First-principles data

Task: estimate the PBE result for SnSi₃O₈ (#3) (remark: doubtful: it includes the strain energy of another functional's geometry).
Answer: mixing energy relative to SnO₂ and SiO₂ in the Pbcn structure 78.75 meV atom⁻¹

Task: estimate the PBE result for zinc-blende AlP (F-43m).
Answer: cell parameter a 5.506 angstrom
In the lab, it shows a = 5.42 Å (zinc blende).

Q: What does PBE+D3 give for a (001)-oriented surface of Hg₂P₃Cl (#15) (d_slab = 15.0 Å)?
A: The calculated energy gap is 0.00 eV.

Task: estimate the PBE result for a neutral N interstitial in ZrTi3N4 (Cmmm) (32-atom cell, from the pure elements).
Answer: E_form 3.25 eV

Q: What does PBE+D3(BJ) give for BiInSe₃ (#160)?
A: The cell parameter a is 4.058 angstrom, the c-axis lattice parameter is 27.99 angstrom, the theoretical density is 6.998 g/cm³, the ⟨dNN⟩ is 2.797 angstrom and the avg. interlayer spacing is 9.329 angstrom.

Q: What does PET-OMAD-S+D3(BJ) (machine-learned potential) give for a two-dimensional crystal of ZnSnBr₆ (#146) (layer number N = 1)?
A: The cleavage energy is 0.30 J m⁻².

Q: What does revPBE give for a (001)-oriented surface of CrB-type CaSi (d_slab = 11.7 Å) (remark: doubtful)?
A: The density of states within about 0.2 eV of the Fermi energy is 0.221 states/eV per atom.

Q: What does PBE give for As at the O position (As_O) (next to 3 Cd and 1 Zn) in CdZnO₂ (#160) (1/14 substitution)?
A: The total spin moment per cell is 1.074 μ_B and the highest spin moment of any atom is 0.291 μ_B.

Task: estimate the SevenNet-0 (machine-learned potential) result for TaNbAl6 (C2/m).
Answer: E_f -0.37 eV per atom

Task: estimate the PBE result for Nb₅CN₄ (#87) (remark: doubtful: it includes the strain energy of another functional's geometry).
Answer: E_f -0.98 eV per atom

Q: What does r2SCAN+D3(BJ)-ATM give for a neutral missing Sr atom (v_Sr) in Sr₂HfSnO₆ (#12) (30-atom supercell, referenced to the pure elements) (remark: doubtful: it includes the strain energy of another functional's geometry)?
A: The E_form is 10.15 eV.

Task: estimate the PBE result for TiMoS₃Se (#156).
Answer: density of states within about 0.4 eV of the Fermi energy 0.278 states/eV per atom